{"compound": "silicon (Si)", "system": "bismuth at a substitutional site, net charge +1 e", "method": "PBEsol", "remark": "from a small supercell, whose images affect the defect strongly", "radial distance R of the 4 nearest Si atoms from Bi [Å]": 2.62, "harmonic bismuth–silicon stretch constant for the 4 closest silicon atoms [eV/Å²]": 7.2}